Computed values

Sc2Te3 (scandium(III) telluride), As replacing Te (6-fold site) in a sheet, As doping level: 8.33% by revTPSS (remark: doubtful: the moment doesn't fit the electron count, so bands are partly filled on this k-mesh) -> net spin moment of the cell 0.556 μB, largest spin moment on one atom 0.055 μB
NiO (nickel(II) oxide) in Fm-3m, (110) slab, 4.5 Å thick film by PBE (remark: not the ground state; doubtful) -> mean distance to the nearest neighbour 1.983 Å, distance between the film's outermost nuclei 2.785 Å
TaIrCo2 in P4/mmm, Pd replacing Ir, 1/8 substitution by PBEsol (remark: doubtful: it includes the strain energy of another functional's geometry) -> substitution energy 0.48 eV
LiCuCl2 in P3m1, (11-20) slab, 3.9 Å thick film by PBE+D3 -> ionization potential 5.13 eV